Q: What does r²SCAN+rVV10 give for orthorhombic MnIrB4 in Pmm2, #25?
A: The density is 9.37 g cm⁻³, the decomposition energy (negative if stable) is 40 meV per atom, the cohesive energy is 6.28 eV atom⁻¹ and the density of states at the Fermi energy is 0.28 per eV per atom.

Task: estimate the r2SCAN result for ThPtSi in P63mc.
Answer: density 11.82 g cm⁻³, cohesive energy 6.68 eV atom⁻¹ and density of states at the Fermi energy 0.452 per eV per atom